1. amorphous phase of Na2Si2O5, reaction Na-O + NH3 → Na-NH2 + H-O of one molecule with one Na-O bond, at one 2.28 Å bond picked as typical, with the attacked Na bonded to 5 O, and the leaving O to 1 Si and 3 Na at angles of 86°, 99° and 134° to the bond: transition-state theory on r2SCAN+rVV10 (remark: not checked against measurements; a learned potential made the glass; other bonds change too; the search is unsure in glasses with a metal; includes the molecule's move from another atom, where it may react more easily; no tunnelling or back reaction) intrinsic rate constant at 400 °C with the molecule in place at the bond (log10 of the value in s⁻¹) 1.7, intrinsic rate constant at 900 °C with the molecule in place at the bond (log10 of the value in s⁻¹) 6.7
2. amorphous phase of GeS2, reaction S-S + H2O → S-OH + H-S of one molecule with one S-S bond, at one 2.02 Å bond picked as typical, with the attacked S bonded to 1 S and 1 Ge, and the leaving S to 1 S and 1 Ge at an angle of 105° to the bond: transition-state theory on r2SCAN+rVV10 (remark: not checked against measurements; a learned potential made the glass; may be several orders of magnitude too high; the highest of 2 saddles; no tunnelling or back reaction) intrinsic rate constant at 25 °C with the molecule in place at the bond (log10 of the value in s⁻¹) -32.6, common logarithm of the rate per bond in s⁻¹ at sorption equilibrium with 1 bar of gas at 25 °C -33.4
3. amorphous CaMgSi2O6, reaction Ca-O + HF → Ca-F + H-O of one molecule with one Ca-O bond, at one 2.43 Å bond picked as typical, with the attacked Ca bonded to 7 O, and the leaving O to 1 Si and 3 Ca at angles of 105°, 110° and 117° to the bond: transition-state theory on r2SCAN+rVV10 (remark: not checked against measurements; a learned potential made the glass; other bonds change too; may be several orders of magnitude too high; the search is unsure in glasses with a metal; no tunnelling or back reaction) intrinsic rate constant at 25 °C with the molecule in place at the bond (log10 of the value in s⁻¹) -0.7, common logarithm of the rate per bond in s⁻¹ at sorption equilibrium with 1 bar of gas at 25 °C -0.7
4. outward diffusion of H at the Si-terminated TaSi2(10-12) surface, the most weakly bound atom of an adsorbed layer of 9.8 H atoms/nm² (10 per cell), with the others left on the surface, from its most stable site up to 2.15 Å deep to that on the surface, no tunneling: BEEF-vdW + harmonic transition-state theory on rescaled rev-vdW-DF2 geometries and vibrations (remark: not checked against measurements; metastable, as a structure with another adatom moved lies lower) log₁₀[k(200 °C)/s⁻¹] 11.1, log₁₀[k(300 °C)/s⁻¹] 11.4, log₁₀[k(400 °C)/s⁻¹] 11.7